Simulation summary

cubic GaP, tellurium–vacancy complex (Te_P–V_Ga), charge -2, atom: P with 3 Ga at 2.31 to 2.32 Å, 2.2 Å from the defect; r2SCAN ΔSCF (remark: such values missed their lab check, which had only other elements; one k-point can split like atoms by about 0.3 eV); P 2p BE shift vs. pristine crystal -1.39 eV; initial-state contribution to the P 2p core-level shift relative to the perfect crystal -1.38 eV; ΔE_B(P 2p) due to final-state effects (vs. the pristine host) -0.01 eV
Ta2N [P-3m1], free-standing 2.45 nm thick (0001) film, 15 atomic layers, both faces Ta-terminated and cut 1.26 Å above the next N layer, 300 K, current along [1-100]; r2SCAN meta-GGA (remark: not checked against measurements); ballistic Landauer conductance per unit width at μ − E_F = -0.2 eV 15.9 G₀/nm; ballistic Landauer conductance per unit width at μ − E_F = -0.1 eV 16.2 G₀/nm; ballistic Landauer conductance per unit width at μ − E_F = +0.1 eV 16.1 G₀/nm; ballistic Landauer conductance per unit width at μ − E_F = +0.2 eV 16.6 G₀/nm
4H-CSi, chlorine–nitrogen complex (Cl_C–N_C), 4H polytype, charge -1, spin 1/2, on the hexagonal site of C and the hexagonal site of C, about C1 symmetry, nucleus: Si with 3 C at 1.83 to 1.84 Å and 1 Cl at 2.43 Å, with the most spin; HSE06 hybrid DFT; ∫(ρ↑ − ρ↓) dV over the atom's Voronoi cell 0.300 electrons; spin-up minus spin-down s occupation in the atom's PAW sphere 0.013 electrons; PAW-sphere p spin population of the atom 0.117 electrons; d-orbital spin population in the atom's PAW sphere 0.017 electrons
O vacancy next to 2 substitutional N on 2 neighboring O sites, near the interface of amorphous SiO₂ on amorphous InGaZnO₄, 6.4 Å into the amorphous InGaZnO4 from interface 1; r2SCAN meta-GGA (remark: one site in one model; a metastable level in HSE06; the glass itself may hold the carrier; a nearby site is lower; a lower state of another sort isn't counted; the defect moves or rebonds away from this site; includes a wider rearrangement of the stack; the same calculation in HSE06 missed its lab check); (+2/+1) charge transition level above the VBM of amorphous InGaZnO₄ 0.76 eV; (+1/0) charge transition level above the VBM of amorphous InGaZnO₄ 0.62 eV
Fe [Im-3m], B bound to a monovacancy, ferromagnetic; PBEsol on rescaled RPBE geometries (remark: not checked against measurements); log10 of the vacancy-to-host-atom ratio at which half of the boron is trapped at 100 °C -40.2; log10 of the vacancy-to-host-atom ratio at which half of the boron is trapped at 400 °C -22.7; log10 of the vacancy-to-host-atom ratio at which half of the boron is trapped at 800 °C -14.7
clean (10-10) facet of AlN, ordered monolayer of the sulfonic acid C18H38O3S (R-SO3H → RSO3* + H*, R = octadecyl, H* on a surface anion), 3.24 molecules per nm², 1 per cell; optB88-vdW on rev-vdW-DF2 geometries (remark: this kind of calculation missed its lab check; such changes were mostly too negative); work function change upon coating (vacuum level shift, no band bending) -0.74 eV
TaSi₂ (tantalum silicide) [P6₂22], free-standing (0001) slab, 0.87 nm thick,, 4 atomic layers; RPBE on rescaled r2SCAN geometries (remark: not checked against measurements); per-atom excess energy E_exc vs. bulk (0 K) 0.459 eV per atom; excess energy per unit nominal surface area at 0 K 2.18 J m-2
α-Al2O3 [R-3c], Ge on Al's site, net spin 1 μB at charge -2 and 0 μB at charge -3; DD-r2SCAN (remark: one charge is never the lowest (negative U); one vibration describes it poorly; such values missed their lab check); Huang–Rhys factor in charge state -2, starting from the geometry of charge state -3 38; ħΩ (charge -2, -2/-3 configuration coordinate) 38 meV; Huang–Rhys factor in charge state -3, starting from the geometry of charge state -2 39; ħΩ (charge -3, -2/-3 configuration coordinate) 41 meV; full width at half maximum of the emission band at 0 K for hole capture at charge -3 0.61 eV
O-adsorbed ZrN(100) (θ = 9.5 O/nm², initially adsorbate-free surface), 0.84 nm² cell; RPBE//r2SCAN+rVV10 (remark: a rebuilt layer, which a real surface needn't reach; the slab may be too thin); electron work function 4.61 eV; Δφ vs. the unmodified surface 2.49 eV
Au(100) + 0.7 S/nm² (adsorbed on the bare surface), 1.34 nm² cell; rev-vdW-DF2//r2SCAN+rVV10 (remark: r2SCAN+rVV10 missed its lab check on level shifts); electron work function 5.36 eV; Δφ vs. the unmodified surface 0.05 eV
ZrSi₂ (zirconium silicide) [Cmcm], boron diffusing interstitially, at rest B takes a site of Si and pushes that atom out, in the fastest direction, along [100]; r2SCAN+rVV10 + harmonic transition-state theory on rescaled r2SCAN geometries and vibrations (remark: not checked against measurements; one saddle of the network is mostly a move of host atoms, with an assumed prefactor; an unconverged hop may be higher; most of the impurity would be trapped at vacancies, so a measured diffusivity would be lower); log10 diffusivity (m²/s, T = 100 °C) -22.2; log10 diffusivity (m²/s, T = 400 °C) -14.7; log10 diffusivity (m²/s, T = 800 °C) -11.2; activation energy for diffusion from the Arrhenius slope at 400 °C 1.26 eV; base-10 logarithm of the Arrhenius prefactor for diffusion in m²/s at 400 °C -5.3
WC [P-6m2], In migration by the vacancy mechanism, on W's site, paired with a vacancy of W; r2SCAN meta-GGA; net Bader charge of the In atom in the transition state 1.23 e; magnetic moment of In at the transition state 0 μB; transition-state relaxation volume 5.3 Å3; minimum In-C distance at the transition state 2.28 Å; minimum In-W distance at the transition state 2.83 Å